Calculated properties

α-cristobalite SiO2(101) with 4.9 single silanols per nm², band of the Mo-O stretch of OH bonded to Mo (one mode per cell) at the reacting site before the step O-MoCl3(OH)* + H2O → O-MoCl2(OH)2* + HCl (earlier: MoCl5 binds at O-H and loses Cl as HCl, then H2O replaces the grafted group's Cl with OH, releasing HCl), 1.6 nm² cell by r2SCAN+rVV10 (remark: such values missed their lab check in r2SCAN+rVV10; less sure, as it couples to atoms that were held) → ν̃_harm 728 cm-1, harmonic wavenumber ν̃ of the deuterated analogue (D instead of H) 713 cm-1
m-ZrO₂, N_{O}–Ti_{Zr} center, charge +4, at a 3-fold site of O, C1 symmetry, local vibrational mode: the 2nd highest of 2, an asymmetric O-N-O stretch by RPBE at r2SCAN's lattice (remark: its lab check passed, but had no case like this) → ν_harm 885 cm-1
hydroxylated (-111) surface of monoclinic HfO₂ with 2.3 terminal OH/nm² and 2.3 bridging OH/nm², band of the Si-N stretch of N bonded to two C, Hf and Si (mixed with the symmetric Si-C stretch of CH3 bonded to Si; one mode per cell) at the reacting site after the step O-H* + SiMe2(NMe2)2 → O-SiMe2(NMe2)* + HNMe2, in-plane cell area of 1.3 nm² by r2SCAN+rVV10 (remark: such values missed their lab check in r2SCAN+rVV10; the product may have lower forms) → ν̃_harm 607 cm-1, harmonic wavenumber ν̃ of the deuterated analogue (D instead of H) 538 cm-1
bare Ru(0001), band of the skeletal bend at C bonded to Co, O and three Ru (one mode per cell) at the reacting site after the step CoCp(CO)2 → Co(C5H5)(CO)* + CO*, 1.0 nm² cell by DFT-PBEsol (remark: such values missed their lab check in r2SCAN+rVV10; the product may have lower forms) → ν̃_harm 325 cm-1